Calculated properties

compound & system & theory & remark & result \\
\hline
Si(100)-(2×1) with one NH$_{2}$ and one H per dimer, all NH$_{2}$ on the same side of the dimer row & reaction N-H* + MoO2Cl2 → N-MoO2Cl* + HCl (first ligand exchange), 1.18 nm² cell & r2SCAN+rVV10 & not checked against measurements & adsorption energy of the reactant before it reacts (negative values mean binding) -1.19 eV; reaction energy ΔE, separated reactants → separated products -0.01 eV; reaction energy from separated reactants to adsorbed products, before desorption -0.92 eV; ΔE$_{des}$ of the gaseous product 0.91 eV \\
hydroxylated α-cristobalite SiO$_{2}$(101) with 4.9 single silanols per nm² & reaction O-Zr(C5H5)(NMe2)2* + NH3 → O-Zr(C5H5)(NH2)(NMe2)* + HNMe2 (co-reactant's ligand exchange; following O-H* + ZrCp(NMe2)3 → O-Zr(C5H5)(NMe2)2* + HNMe2; the grafted Zr is bonded to one O of the surface), 1.63 nm² cell & r2SCAN+rVV10 & not checked against measurements & adsorption energy of the reactant before it reacts (negative values mean binding) -0.70 eV; energy of the separated products relative to the separated reactants, at the best site found 0.12 eV \\